{"formula": "shorted metal-ferroelectric-metal structure of Pca2_1 Hf0.5Zr0.5O2(001) with N-terminated TiN(111) as top and bottom electrodes", "case": "8 cation planes thick, ordered alloy, rock-salt TiN strained to fit the film, abrupt single-domain model, polarization counted from cubic fluorite, with 1/2 H added for each outermost cation at its top interface, polarized away from the top interface", "xc": "TASK on r²SCAN+rVV10 geometries", "remark": "the same calculation in HSE06 missed its lab check; an electrode reconstructed", "electron injection barrier at the electrode from which the polarization points away [eV]": 2.40, "n-type Schottky barrier with polarisation pointing towards the interface [eV]": 4.84, "hole barrier height for polarization directed away from the interface [eV]": 3.00, "hole barrier height for polarization directed toward the interface [eV]": 0.56}
{"formula": "zinc-blende gallium(III) antimonide", "sg": "No. 216", "case": "H(i)-H(i) complex, charge 0, C1 but nearly Cs symmetry, local vibrational mode: the highest of 4, mainly a stretch of H-H", "xc": "HSE06 at r²SCAN's lattice", "harmonic frequency calculated in the 64-atom host supercell with one k-point [cm⁻¹]": 4096}
{"formula": "dinickel silicide", "sg": "No. 62", "case": "suspended 0.81 nm diameter [100]-oriented nanowire, 24 atoms per repeat, as Ni16Si8", "xc": "DFT (r2SCAN)", "fraction of bulk bonds broken in the ideal cut (bond cutoff 2.78 Å) [%]": 28, "fraction of atoms with CN < CN_bulk in the ideal bulk-truncated structure [%]": 75}
{"formula": "InAl3As4", "sg": "P-43m", "case": "Ti on In's site, an ordered alloy", "xc": "r²SCAN with HSE06 band edges", "remark": "less sure for a partly filled d or f shell; this method missed its lab check", "transition level ε(+1/0) measured from the VBM [eV]": 0.92, "donor ionization energy (+1/0) [eV]": 1.23, "acceptor ionization energy (0/-1) [eV]": 1.66, "transition level ε(0/-1) measured down from the CBM [eV]": 0.49}